Simulation summary

Tl2LaPuSe4 (thallium lanthanum plutonium selenide) (space group P2/m) | r2SCAN+rVV10 | Vzz(La) 4.22 ×10²¹ V/m² | EFG asymmetry parameter η at the La site 0.27 | absolute value of the nuclear quadrupole coupling constant of lanthanum 21.0 MHz | highest nuclear quadrupole resonance frequency of lanthanum 4.47 MHz
intermetallic TiCo4Pt (space group F-43m) | DFT-r2SCAN | average Bader volume per Ti atom 9.6 Å³ | average Bader volume per Co atom 11.3 Å³ | average Bader volume per Pt atom 19.4 Å³
hexagonal diamond Si (space group P63/mmc) | r2SCAN shifted to the HSE06 gap | n∞ 3.35 | optical dielectric constant 11.2 | n at 589 nm 3.78 | zero-frequency electronic birefringence Δn(0) 0.109 | refractive-index anisotropy at 589 nm 0.203 | direct absorption onset at α = 1 μm⁻¹ 2.60 eV; vs measured: Si (Fd-3m): refractive index 3.45 (infrared), electronic permittivity 11.7 (from n squared)
intermetallic Zr4CuZn (space group I422) | DFT-r2SCAN | DOS(EF) 1.20 per eV per atom
C9H21ClF3N3Si (space group R3c) | r2SCAN + spin-orbit coupling | SOC-induced valence-band spin splitting 0.00 meV | magnitude of the conduction-band spin splitting 0.00 meV
intermetallic Mg14NiSn (space group P-6m2) | DFT-r2SCAN | small-sphere absorption in water over the 400–700 nm range 6.7 μm²/μm³ | small-sphere absorption in water over the 700–1350 nm range 2.1 μm²/μm³
ordered Hf1.5Ti1.5Al (space group Pmmm) | DFT-r2SCAN | DOS(EF) 0.86 per eV per atom
intermetallic Ti2MnFe3 (space group R-3m) | DFT-r2SCAN | interband ε2 at 3 eV 15 | interband ε2 at 5 eV 8.3